DFT results

compound; space group; theory; remark; ΔH_f [eV per atom]; experimental value
TiO₂; Fd-3m; MACE-MPA-0 (machine-learned potential); -; -3.16; TiO2 (phase not stated): formation enthalpy -939.7 kJ/mol (298.15 K)
SnHfPb₂O₆; Pmm2; MACE-MPA-0 (machine-learned potential); -; -2.14; -
Pt₂CsS₃; R-3m; AM05; doubtful: it includes the strain energy of another functional's geometry; -0.68; -
ordered Ga₀.₅Al₀.₅P₀.₅Sb₀.₅; Pmm2; PBE+D3; -; -0.31; -
In2Ga2Sb3As; R3m; LAK; doubtful: it includes the strain energy of another functional's geometry; -0.31; -
ZrAl3-type MgPd₃; -; PET-OMat-S (machine-learned potential); -; -0.49; -
SnTeO₅; Pnma; r2SCAN meta-GGA; -; -1.03; -
ordered PbHf₀.₅Ti₀.₅O₃; P4/mmm; DFT-LDA; -; -2.77; -
ordered Cd₂Sn₀.₅Si₀.₅O₄; P2/m; DFT (PBE); -; -1.43; -
NiTi₃Si₈; Pm-3m; DFT (PBEsol); -; -0.18; -
Nb₃Hf₃CN₅; P3m1; PET-OMat-S (machine-learned potential); -; -1.30; -
AlBN2; Amm2; PBE+D4; doubtful: it includes the strain energy of another functional's geometry; -0.84; -
MgPb₂Br₆; P-3m1; PET-OMAD-S (machine-learned potential); -; -1.10; -
SnHfS₄; I4₁/a; r2SCAN meta-GGA; doubtful: it includes the strain energy of another functional's geometry; -0.99; -
fluorite-type SrCl₂; Fm-3m; r2SCAN meta-GGA; -; -2.86; formation enthalpy -828 kJ/mol (standard enthalpy, from Born-Haber cycle data)
ScKO₂; R-3m; RPBE; -; -2.71; -
ordered PtGe₀.₅Si₀.₅; Pmc2₁; PW91; doubtful: it includes the strain energy of another functional's geometry; -0.49; -
ordered InP₀.₅As₀.₅; P3m1; SevenNet-l3i5 (machine-learned potential); -; -0.23; -
cubic Ni₄N; -; r2SCAN meta-GGA; doubtful: it includes the strain energy of another functional's geometry; 0.07; -
Ti₂LaKO₆; P4/mmm; optB88-vdW; doubtful: it includes the strain energy of another functional's geometry; -3.40; -
ordered Cd₀.₅Zn₀.₅WO₄; P2; DFT (PBE); -; -1.94; -
TiPt₄Si₃; Pm; DFT (PBEsol); -; -0.72; -
CuPt-ordered InAs₀.₅Sb₀.₅; R3m; DFT (PBE); -; -0.16; -
Ga₂MnMgAs₂; Pnma; DFT (PBE); -; -0.12; -